With DFT-HSE06, we obtain for S on O's site next to interstitial O in α-quartz SiO2 [P3221] (charge +1, spin 1/2, about C1 symmetry, nucleus: S with 1 O at 1.57 Å and 1 Si at 2.17 Å, part of the defect and with the most spin) (remark: the isotropic part lacks core polarization) an isotropic hyperfine parameter a for ³³S of 19.0 MHz and a b(³³S) [A∥ = a + 2b] of 76.3 MHz.